Relaxed structures from a DFT study of interstitial C near the interface of amorphous HfO2 on amorphous InGaZn4O7

They can include metastable forms and reference structures, such as a clean host or a free molecule. Learned potentials proposed many of the starting structures, and made any amorphous part.

A periodic cell (CGa11Hf40In11O157Zn44, charge +4), relaxed in r2SCAN:
264
Lattice="11 0 0 0 11 0 0 0 26.5684" pbc="T T T"
O 4.403 8.748 0.127
O 0.181 7.272 0.618
O 3.013 6.536 0.674
In 1.293 2.613 0.787
O 6.8 9.093 0.773
Zn 10.925 10.914 0.844
Zn 2.074 8.25 0.861
O 9.622 9.508 0.875
Zn 7.287 7.157 1.04
O 1.716 10.066 1.011
O 6.097 5.633 1.284
Zn 3.239 0.211 1.431
O 1.369 4.554 1.41
Zn 5.77 1.978 1.466
In 7.937 10.643 1.548
Zn 5.199 9.193 1.845
O 10.652 1.624 1.905
Zn 4.239 5.544 1.914
O 5.076 0.163 2.159
Zn 10.095 7.978 2.18
O 7.561 1.613 2.29
O 2.434 1.736 2.355
O 5 3.594 2.484
O 8.778 4.197 2.596
Ga 9.143 2.438 2.713
Zn 6.775 4.469 2.688
O 8.366 7.212 2.722
Zn 1.241 5.152 3.168
O 5.338 7.914 3.3
Zn 0.78 1.627 3.635
O 3.202 5.553 3.607
In 3.48 3.044 3.7
O 10.973 6.485 3.731
O 7.549 10.251 3.662
O 10.167 9.17 3.89
Zn 5.876 0.279 4.084
In 8.951 5.651 4.122
Zn 8.049 8.491 4.237
O 1.505 3.438 4.312
C 4.79 8.369 4.331
O 4.332 9.585 4.35
O 9.802 1.813 4.407
Zn 9.347 10.891 4.495
O 6.985 4.808 4.614
O 2.037 8.251 4.622
Ga 0.194 7.98 4.823
O 4.902 1.958 4.877
O 1.588 0.339 5.011
Ga 2.979 6.656 5.026
Ga 2.643 9.862 5.329
O 4.658 7.606 5.391
Zn 6.199 3.298 5.454
O 8.116 7.164 5.639
Zn 0.822 4.484 5.86
O 9.883 4.883 5.892
Zn 9.436 2.945 6.072
Zn 6.612 5.981 6.22
O 5.969 10.861 6.222
O 8.955 10.585 6.322
O 2.178 5.815 6.422
Ga 1.231 1.284 6.599
O 10.986 7.886 6.631
Zn 4.621 1.253 6.713
O 7.627 2.429 6.709
O 5.299 4.579 6.843
O 0.328 2.849 6.896
Ga 7.561 0.523 6.987
O 3.309 9.592 6.989
Zn 5.261 9.254 7.119
In 9.384 6.583 7.349
O 2.858 1.219 7.448
Zn 10.148 9.574 7.451
O 0.388 0.106 7.743
Zn 3.66 5.143 7.668
O 7.635 5.478 7.996
Zn 1.509 7.232 8.08
O 6.157 8.175 8.341
O 5.229 2.001 8.437
In 6.559 3.618 8.436
Ga 2.525 10.398 8.55
Zn 0.617 3.858 8.681
O 10.916 5.732 8.659
O 7.504 0.215 8.77
O 3.338 6.77 8.817
O 9.296 8.357 8.771
O 2.552 4.072 8.966
O 1.409 8.958 8.992
Zn 3.299 2.285 9.196
Ga 0.221 0.923 9.423
In 6.735 6.453 9.643
O 4.143 10.186 9.617
Zn 5.646 0.568 9.713
Zn 4.456 8.226 9.7
O 10.64 2.597 9.754
O 2.005 0.741 9.883
In 7.652 9.352 9.868
O 5.337 4.885 9.998
O 9.988 10.926 10.303
Zn 8.244 1.342 10.444
O 7.376 3.122 10.401
Ga 10.336 5.928 10.428
In 10.875 8.987 10.43
In 3.289 5.468 10.515
O 8.491 6.098 10.821
O 6.215 8.051 10.886
O 4.114 2.076 11
O 6.894 0.026 11.147
O 0.534 7.122 11.092
Zn 5.599 3.338 11.381
O 8.97 8.901 11.537
Zn 8.485 4.252 11.614
O 10.505 4.543 11.649
O 3.769 7.295 11.574
In 3.31 10.973 11.56
Zn 10.804 2.616 11.743
O 1.515 9.854 11.956
Zn 2.062 8.012 12.121
O 2.409 4.656 12.202
O 9.113 1.634 12.296
Zn 9.398 10.681 12.272
Zn 2.805 2.655 12.424
Zn 8.331 7.372 12.526
Ga 5.198 8.001 12.597
O 4.744 9.792 12.616
O 1.054 1.855 12.961
Zn 6.405 10.824 12.995
Zn 0.577 5.476 13.057
O 5.161 4.005 13.174
O 3.759 0.986 13.434
O 6.572 6.998 13.37
O 8.236 4.124 13.533
O 1.482 7.13 13.725
Zn 1.048 10.883 13.714
O 6.598 1.644 13.823
Zn 3.508 4.975 13.825
O 9.618 6.658 13.83
Ga 8.33 2.302 13.891
Zn 6.531 5.075 13.941
O 10.223 9.983 13.874
Zn 10.793 8.13 14.285
O 7.187 9.568 14.276
O 2.969 3.158 14.458
O 10.968 4.288 14.611
O 4.542 8.121 14.615
Zn 4.1 10.278 14.585
Hf 4.85 2.22 14.707
O 2.237 9.735 14.875
Hf 1.125 2.682 14.995
O 9.401 1.549 15.186
Hf 9.323 5.27 15.321
Hf 2.607 7.714 15.388
Hf 8.774 10.31 15.368
O 3.094 5.75 15.524
Hf 6.55 7.828 15.49
O 1.014 0.84 15.603
O 7.306 5.885 15.578
O 4.787 0.658 16.008
O 5.126 3.772 16.052
O 0.667 7.943 16.11
O 8.511 8.323 16.087
O 8.247 3.758 16.209
O 7.565 0.485 16.5
O 10.273 9.998 16.629
O 1.839 3.294 16.822
Hf 1.352 10.264 16.859
O 5.438 6.565 16.993
O 5.898 9.1 16.953
O 9.857 6.013 17.121
Hf 8.786 2.06 17.209
Hf 3.402 4.604 17.18
O 2.935 8.743 17.171
Hf 6.636 4.713 17.34
Hf 10.132 8.028 17.434
Hf 5.892 0.057 17.636
O 2.007 0.658 18.096
O 10.296 3.498 18.076
Hf 4.522 7.92 18.15
O 10.22 1.021 18.282
O 7.303 2.887 18.317
O 3.034 6.225 18.374
Hf 0.963 2.268 18.503
O 4.947 4.269 18.51
O 0.371 9.366 18.638
O 7.731 5.848 18.751
O 8.78 8.656 18.895
O 7.569 0.299 18.96
O 4.789 9.861 18.952
O 5.14 1.479 19.184
O 2.383 3.787 19.201
Hf 9.635 5.098 19.155
O 0.343 6.815 19.332
Hf 9.42 10.592 19.543
O 5.631 7.371 19.814
Hf 4.24 3.201 20.071
Hf 1.908 5.667 20.075
Hf 7.688 7.572 20.172
Hf 7.268 1.991 20.26
O 8.693 3.644 20.388
Hf 1.103 8.758 20.369
O 0.692 1.97 20.521
Hf 4.414 10.953 20.54
O 2.459 10.274 20.646
O 0.003 4.651 20.738
O 2.758 7.541 20.727
O 9.037 1.122 20.826
O 9.051 6.381 20.908
O 10.936 10.333 21.047
O 5.949 3.399 21.094
O 3.402 1.649 21.189
O 3.609 4.954 21.226
O 8.443 9.523 21.287
O 6.242 0.507 21.38
Hf 10.069 2.731 21.529
Hf 4.741 7.37 21.665
O 4.834 9.414 21.842
Hf 1.658 0.726 21.863
O 6.821 7.908 22.078
O 0.011 7.95 22.079
O 1.445 5.893 22.375
Hf 10.28 5.877 22.41
Hf 6.777 9.975 22.525
O 7.901 2.526 22.681
O 5.778 5.89 22.697
O 1.774 3.13 22.893
Hf 6.565 4.064 22.925
Hf 10.002 9.893 22.862
O 10.886 1.115 22.974
Hf 2.953 4.6 23.121
O 1.525 9.732 23.096
O 10.354 3.92 23.202
O 8.351 5.487 23.416
O 3.656 7.414 23.412
Hf 1.618 7.698 23.445
O 4.661 3.496 23.631
O 8.326 10.864 23.575
O 2.51 0.896 23.836
O 8.925 8.276 23.802
Hf 7.203 7.062 24.036
O 5.692 0.672 24.236
Hf 0.507 2.506 24.443
O 6.132 8.913 24.383
Hf 7.783 1.542 24.564
O 0.059 6.742 24.566
Hf 4.057 1.961 24.866
O 7.172 3.605 24.941
Zn 9.125 4.172 24.878
O 2.58 5.703 24.854
O 10.775 9.769 24.87
O 9.531 2.131 25.122
Hf 1.811 10.459 25.084
O 5.697 6.21 25.272
O 2.181 8.417 25.319
O 2.356 3.001 25.528
Hf 4.013 7.194 25.468
Hf 9.878 8.127 25.648
O 10.954 4.143 25.766
Hf 5.668 10.232 25.781
O 8.25 6.998 25.922
O 3.738 0.168 26
O 0.783 1.003 25.991
Zn 5.963 4.462 26.222
O 7.205 0.485 26.308
Hf 1.125 5.66 26.279
O 5.064 2.714 26.426

A periodic cell (CGa11Hf40In11O157Zn44, charge +2), relaxed in r2SCAN:
264
Lattice="11 0 0 0 11 0 0 0 26.5684" pbc="T T T"
O 4.367 8.75 0.088
O 0.117 7.297 0.622
O 2.957 6.58 0.706
In 1.341 2.611 0.811
O 6.724 9.078 0.836
O 9.586 9.534 0.841
Zn 1.99 8.268 0.896
Zn 10.902 10.939 0.89
O 1.704 10.101 0.964
Zn 7.272 7.166 1.069
O 6.088 5.631 1.317
Zn 3.256 0.209 1.447
O 1.262 4.562 1.416
Zn 5.813 1.927 1.483
In 7.894 10.625 1.58
O 10.733 1.639 1.921
Zn 5.079 9.113 1.892
O 5.096 0.103 2.129
Zn 4.324 5.923 2.061
O 7.673 1.631 2.184
O 2.505 1.76 2.348
Zn 10.038 8.083 2.252
O 5.207 3.437 2.568
O 8.848 4.209 2.646
Ga 9.214 2.437 2.737
Zn 6.851 4.441 2.691
O 8.319 7.274 2.759
Zn 1.257 5.127 3.202
O 4.717 7.741 3.171
O 3.246 5.396 3.604
Zn 0.853 1.59 3.672
In 3.566 3.082 3.688
O 0.01 6.514 3.706
O 7.626 10.279 3.677
O 10.501 9.305 3.764
In 9.001 5.715 4.149
Zn 5.886 0.189 4.158
Zn 7.384 8.354 4.198
O 1.561 3.41 4.325
C 5.308 8.246 4.322
O 9.868 1.771 4.404
Zn 9.391 10.757 4.473
O 7.031 4.848 4.618
O 2.187 8.216 4.553
O 4.673 9.563 4.556
Ga 0.336 8.025 4.758
O 4.943 1.942 4.915
Ga 3.229 6.679 4.923
O 1.777 0.315 5.001
Ga 2.881 9.807 5.22
Zn 6.25 3.308 5.407
O 4.926 7.398 5.43
O 8.204 7.172 5.645
Zn 0.944 4.506 5.873
O 9.995 4.874 5.875
Zn 9.546 2.936 6.021
Zn 6.575 6.054 6.167
O 9.113 10.695 6.349
O 6.105 10.924 6.321
O 2.31 5.896 6.363
Ga 1.345 1.237 6.572
O 0.11 7.911 6.584
Zn 4.723 1.277 6.744
O 7.718 2.484 6.716
O 5.33 4.537 6.832
O 0.447 2.812 6.877
Zn 5.36 9.182 6.857
Ga 7.694 0.588 7.014
O 3.308 9.418 6.986
In 9.453 6.569 7.311
Zn 10.234 9.56 7.396
O 2.957 1.141 7.477
Zn 3.696 5.128 7.632
O 0.529 0.058 7.757
Zn 1.855 7.513 7.753
O 7.625 5.521 7.974
O 6.291 8.297 8.289
In 6.622 3.634 8.392
O 5.28 2.03 8.477
Ga 2.577 10.42 8.51
Zn 0.616 3.818 8.66
O 10.753 5.572 8.683
O 9.382 8.362 8.738
O 7.643 0.284 8.806
O 3.472 6.807 8.832
O 2.571 4.079 8.927
O 1.541 8.935 9.038
Zn 3.338 2.296 9.207
Ga 0.274 0.881 9.43
Zn 4.577 8.324 9.434
In 6.732 6.437 9.622
O 4.185 10.226 9.599
Zn 5.693 0.573 9.694
O 10.655 2.542 9.753
In 7.68 9.345 9.794
O 2.052 0.754 9.911
O 5.332 4.876 9.992
O 10.093 10.85 10.332
Zn 8.249 1.353 10.446
O 7.383 3.133 10.402
Ga 10.298 5.87 10.427
In 10.912 8.9 10.369
In 3.284 5.47 10.491
O 6.054 8.005 10.814
O 8.45 6.102 10.854
O 4.132 2.066 11.022
O 0.513 7.054 11.124
O 6.897 10.976 11.132
Zn 5.596 3.353 11.354
O 8.929 8.86 11.491
In 3.318 10.942 11.543
Zn 8.438 4.252 11.639
Zn 10.8 2.591 11.732
O 10.434 4.505 11.68
O 1.558 9.78 11.964
O 2.299 4.564 12.104
O 3.721 6.902 12.055
Zn 2.073 7.947 12.164
Zn 9.402 10.627 12.227
O 9.103 1.596 12.284
Zn 2.786 2.631 12.393
Zn 8.326 7.362 12.532
Ga 5.182 7.942 12.546
O 4.71 9.719 12.597
O 1.039 1.815 12.963
Zn 0.55 5.459 13.037
Zn 6.367 10.785 12.968
O 5.154 4.014 13.155
O 3.749 0.941 13.447
O 6.56 7.025 13.389
O 8.203 4.107 13.562
Zn 3.482 5.091 13.643
Zn 1.04 10.86 13.693
O 6.567 1.622 13.793
O 1.409 7.113 13.778
Ga 8.299 2.274 13.862
O 9.578 6.654 13.857
O 10.2 9.973 13.865
Zn 6.497 5.085 13.96
Zn 10.761 8.125 14.311
O 7.159 9.586 14.294
O 2.975 3.195 14.402
O 10.951 4.274 14.622
Zn 4.088 10.258 14.604
Hf 4.829 2.233 14.679
O 4.527 8.199 14.737
O 2.197 9.735 14.89
Hf 1.148 2.692 14.969
O 9.344 1.536 15.184
Hf 9.301 5.256 15.327
Hf 2.587 7.715 15.409
Hf 8.751 10.331 15.362
O 3.119 5.756 15.451
Hf 6.521 7.848 15.505
O 0.992 0.864 15.612
O 7.281 5.896 15.589
O 4.773 0.686 16.019
O 5.131 3.772 16.043
O 8.488 8.343 16.096
O 8.223 3.766 16.236
O 0.649 7.962 16.15
O 7.538 0.484 16.521
O 10.247 10.015 16.628
O 1.854 3.305 16.805
Hf 1.319 10.274 16.857
O 5.408 6.565 17.013
O 5.903 9.104 17.007
Hf 3.405 4.628 17.119
O 9.828 6.026 17.122
Hf 8.75 2.063 17.221
O 2.904 8.761 17.195
Hf 6.615 4.726 17.353
Hf 10.095 8.043 17.442
Hf 5.862 0.074 17.649
O 1.979 0.668 18.099
O 10.281 3.515 18.079
Hf 4.495 7.937 18.161
O 10.188 1.038 18.292
O 7.278 2.898 18.339
O 2.992 6.225 18.335
Hf 0.947 2.286 18.495
O 4.913 4.279 18.5
O 0.328 9.389 18.654
O 7.706 5.862 18.76
O 8.747 8.674 18.906
O 7.538 0.324 18.981
O 4.747 9.881 18.965
O 5.106 1.496 19.197
O 2.345 3.793 19.21
Hf 9.61 5.113 19.161
O 0.304 6.83 19.327
Hf 9.388 10.609 19.557
O 5.6 7.384 19.828
Hf 4.203 3.22 20.067
Hf 1.879 5.679 20.056
Hf 7.657 7.596 20.193
Hf 7.239 2.013 20.292
O 8.674 3.658 20.397
Hf 1.071 8.776 20.376
O 0.674 1.978 20.514
Hf 4.38 10.973 20.553
O 10.983 4.669 20.735
O 2.737 7.554 20.69
O 2.425 10.291 20.652
O 9.011 1.14 20.843
O 9.018 6.396 20.918
O 5.91 3.432 21.095
O 10.901 10.349 21.058
O 3.37 1.668 21.198
O 3.562 4.969 21.23
O 8.398 9.534 21.289
O 6.207 0.518 21.392
Hf 10.065 2.746 21.524
Hf 4.699 7.387 21.678
Hf 1.629 0.738 21.882
O 4.792 9.43 21.858
O 6.778 7.923 22.092
O 10.97 7.972 22.079
O 1.404 5.919 22.38
Hf 10.24 5.892 22.428
Hf 6.737 9.989 22.549
O 7.824 2.534 22.683
O 5.727 5.909 22.709
O 1.722 3.149 22.902
Hf 6.514 4.08 22.946
Hf 9.962 9.908 22.873
O 10.854 1.14 22.974
Hf 2.901 4.62 23.134
O 1.502 9.748 23.096
O 10.3 3.937 23.189
O 8.3 5.504 23.426
O 3.597 7.411 23.416
Hf 1.559 7.72 23.466
O 4.611 3.511 23.633
O 8.294 10.894 23.567
O 2.486 0.905 23.838
O 8.871 8.3 23.81
Hf 7.154 7.078 24.063
O 5.658 0.67 24.237
O 6.11 8.932 24.394
Hf 0.461 2.525 24.466
Hf 7.729 1.55 24.584
O 10.997 6.761 24.558
Hf 4.037 1.964 24.875
Zn 9.074 4.188 24.881
O 2.518 5.701 24.878
O 10.744 9.774 24.853
O 7.121 3.62 24.958
O 9.484 2.151 25.115
Hf 1.783 10.476 25.106
O 5.642 6.21 25.292
O 2.122 8.423 25.329
O 2.328 3.006 25.53
Hf 3.947 7.188 25.485
O 10.906 4.178 25.73
Hf 9.833 8.155 25.67
Hf 5.628 10.226 25.817
O 8.204 7.016 25.93
O 3.706 0.176 25.996
O 0.741 1.02 25.981
O 7.19 0.448 26.296
Zn 5.896 4.455 26.278
Hf 1.062 5.678 26.317
O 5.044 2.685 26.438

A periodic cell (CGa11Hf40In11O157Zn44, charge +4), relaxed in r2SCAN:
264
Lattice="11 0 0 0 11 0 0 0 26.5684" pbc="T T T"
O 4.363 8.725 0.109
O 0.107 7.254 0.622
O 2.927 6.51 0.665
In 1.256 2.584 0.778
Zn 10.869 10.903 0.845
Zn 1.988 8.222 0.875
O 6.699 9.12 0.877
O 9.563 9.5 0.855
O 1.661 10.048 1.005
Zn 7.218 7.181 1.081
O 6.046 5.638 1.322
O 1.226 4.518 1.376
Zn 3.182 0.184 1.482
Zn 5.684 1.979 1.526
In 7.914 10.662 1.558
O 10.558 1.609 1.909
Zn 4.182 5.602 1.944
Zn 5.077 9.161 1.911
Zn 10.013 7.997 2.186
O 7.457 1.641 2.316
O 4.952 0.082 2.381
O 2.374 1.727 2.361
O 4.973 3.576 2.519
O 8.697 4.202 2.686
Ga 9.058 2.436 2.756
Zn 6.701 4.484 2.762
O 8.276 7.282 2.781
Zn 1.063 5.023 3.15
O 4.647 7.689 3.098
O 3.024 5.352 3.524
Zn 0.703 1.611 3.616
In 3.425 3.047 3.715
O 10.913 6.448 3.717
O 7.72 10.372 3.65
O 10.292 9.193 3.835
Zn 6.016 0.345 4.111
In 8.847 5.703 4.177
O 1.419 3.345 4.337
C 5.057 7.833 4.297
Zn 7.978 8.578 4.32
O 9.762 1.832 4.438
Zn 9.475 10.876 4.505
O 2.088 8.221 4.552
O 6.875 4.955 4.683
O 5.785 8.803 4.655
Ga 0.192 7.931 4.774
O 4.884 2.017 4.91
Ga 2.9 6.518 4.9
O 1.427 0.286 5.042
O 4.681 6.994 5.22
Ga 2.374 9.795 5.442
Zn 6.146 3.399 5.478
O 8.188 7.21 5.683
Zn 0.785 4.457 5.85
O 9.868 4.884 5.883
Zn 9.412 2.976 6.089
O 6.033 10.948 6.203
O 8.933 10.472 6.288
O 2.142 5.756 6.365
Zn 6.481 6.161 6.411
Ga 1.178 1.305 6.618
O 0.056 7.895 6.596
Zn 4.637 1.262 6.711
O 7.635 2.434 6.734
Zn 5.513 9.148 6.749
O 3.464 9.564 6.821
O 0.313 2.874 6.944
O 5.288 4.502 6.944
Ga 7.641 0.54 6.973
In 9.416 6.552 7.321
O 2.84 1.123 7.411
Zn 10.178 9.552 7.447
Zn 3.616 5.107 7.622
O 0.261 0.177 7.736
O 5.91 7.65 7.829
O 7.726 5.384 8
Zn 1.473 7.209 8.044
In 6.558 3.576 8.45
O 5.231 1.926 8.487
Ga 2.666 10.413 8.483
O 10.947 5.738 8.646
Zn 0.625 3.856 8.715
O 7.602 0.197 8.763
O 3.245 6.705 8.768
O 9.352 8.325 8.766
O 1.473 9.024 8.854
O 2.568 4.018 8.977
Zn 3.345 2.259 9.228
Zn 4.478 8.151 9.304
Ga 0.269 0.92 9.435
In 6.823 6.437 9.545
O 4.233 10.121 9.529
Zn 5.763 0.432 9.643
O 10.675 2.58 9.806
O 2.069 0.701 9.865
O 5.386 4.913 10.019
In 7.984 9.457 9.976
O 10.07 10.885 10.343
O 7.398 3.152 10.423
Ga 10.399 5.987 10.421
Zn 8.28 1.417 10.511
In 3.316 5.449 10.492
O 6.306 8.191 10.508
In 0.125 9.035 10.491
O 8.549 6.151 10.813
O 0.699 7.117 11.021
O 4.122 2.084 11.058
O 6.998 0.037 11.169
Zn 5.617 3.36 11.395
O 3.896 7.282 11.454
In 3.413 10.969 11.545
Zn 8.53 4.303 11.595
O 10.549 4.588 11.64
O 9.177 8.887 11.625
Zn 10.852 2.662 11.779
O 1.644 9.815 11.958
Zn 2.242 7.968 12.149
O 2.439 4.677 12.208
Ga 5.397 8.051 12.223
O 9.169 1.656 12.324
Zn 9.535 10.722 12.333
Zn 2.821 2.661 12.436
Zn 8.452 7.361 12.544
O 4.852 9.755 12.54
O 1.089 1.837 12.973
Zn 6.446 10.861 13.023
Zn 0.617 5.5 13.08
O 5.189 4.027 13.187
O 6.608 7.081 13.214
O 3.829 0.902 13.474
O 8.256 4.16 13.508
O 1.553 7.155 13.726
Zn 1.146 10.904 13.748
O 6.632 1.674 13.838
Zn 3.535 4.966 13.84
O 9.72 6.669 13.828
Ga 8.358 2.343 13.908
Zn 6.545 5.148 13.877
O 10.315 10.019 13.934
Zn 10.87 8.159 14.314
O 7.241 9.612 14.3
O 2.994 3.124 14.436
O 10.976 4.291 14.609
Zn 4.161 10.241 14.624
Hf 4.876 2.216 14.738
O 4.582 8.233 14.785
O 2.257 9.746 14.908
Hf 1.138 2.689 15.017
O 9.44 1.6 15.201
Hf 9.324 5.288 15.306
Hf 2.661 7.729 15.423
Hf 8.838 10.326 15.415
O 3.116 5.754 15.527
O 7.297 5.948 15.497
Hf 6.563 7.904 15.473
O 1.043 0.86 15.651
O 4.839 0.672 16.047
O 5.121 3.776 16.07
O 0.709 7.936 16.134
O 8.565 8.342 16.082
O 8.22 3.793 16.192
O 7.624 0.493 16.543
O 10.319 10.002 16.689
O 1.863 3.311 16.82
Hf 1.391 10.263 16.896
O 5.449 6.556 17.012
O 5.999 9.095 17.033
O 9.838 6.013 17.098
Hf 8.804 2.111 17.217
Hf 3.41 4.634 17.209
O 2.966 8.764 17.206
Hf 6.627 4.744 17.332
Hf 10.177 8.009 17.465
Hf 5.93 0.067 17.677
O 2.025 0.668 18.135
O 10.303 3.516 18.061
Hf 4.559 7.935 18.161
O 10.211 1.039 18.308
O 7.308 2.898 18.321
O 3.034 6.25 18.406
Hf 0.967 2.273 18.506
O 4.956 4.286 18.526
O 7.734 5.869 18.744
O 0.445 9.325 18.662
O 8.815 8.658 18.916
O 7.553 0.294 19.016
O 4.787 9.883 18.97
O 5.154 1.498 19.214
O 2.375 3.805 19.198
Hf 9.64 5.119 19.151
O 0.275 6.74 19.265
Hf 9.406 10.607 19.562
O 5.616 7.375 19.842
Hf 4.232 3.217 20.082
Hf 1.87 5.668 20.088
Hf 7.684 7.583 20.182
Hf 7.258 2.012 20.288
O 8.693 3.643 20.392
Hf 1.121 8.81 20.424
O 0.69 1.97 20.516
Hf 4.417 10.977 20.563
O 10.99 4.648 20.747
O 2.462 10.301 20.702
O 2.714 7.527 20.793
O 9.022 1.13 20.858
O 9.019 6.371 20.927
O 5.935 3.43 21.107
O 10.918 10.351 21.061
O 3.4 1.673 21.204
O 3.553 4.917 21.264
O 8.427 9.52 21.295
O 6.231 0.522 21.417
Hf 10.076 2.74 21.518
Hf 4.72 7.378 21.695
O 4.831 9.418 21.847
Hf 1.653 0.767 21.906
O 6.807 7.898 22.094
O 10.994 7.931 22.067
O 1.403 5.856 22.396
Hf 10.232 5.879 22.439
Hf 6.773 9.964 22.532
O 7.832 2.529 22.706
O 5.731 5.899 22.729
O 1.69 3.033 22.864
Hf 9.993 9.893 22.88
O 10.857 1.096 22.997
Hf 6.505 4.066 22.961
Hf 2.863 4.519 23.134
O 1.453 9.711 23.111
O 10.297 3.912 23.201
O 3.642 7.474 23.447
Hf 1.598 7.668 23.446
O 8.303 5.482 23.453
O 4.601 3.478 23.648
O 8.305 10.863 23.589
O 8.906 8.262 23.799
O 2.546 0.826 23.855
Hf 7.161 7.068 24.061
O 5.647 0.676 24.277
O 6.14 8.931 24.395
Hf 0.413 2.502 24.463
Hf 7.722 1.529 24.57
O 0.007 6.734 24.558
O 2.517 5.699 24.822
Hf 4.028 1.939 24.9
Zn 9.051 4.165 24.889
O 10.728 9.787 24.898
O 7.107 3.593 24.977
O 9.468 2.118 25.15
Hf 1.772 10.432 25.105
O 5.656 6.2 25.297
O 2.107 8.391 25.336
O 2.288 3.01 25.483
Hf 3.959 7.166 25.484
O 10.873 4.155 25.735
Hf 9.836 8.133 25.654
Hf 5.625 10.206 25.811
O 0.746 0.999 25.998
O 8.179 7.055 25.957
O 3.71 0.169 26.073
O 7.156 0.469 26.332
Zn 5.916 4.454 26.275
Hf 1.056 5.655 26.263
O 4.993 2.707 26.476
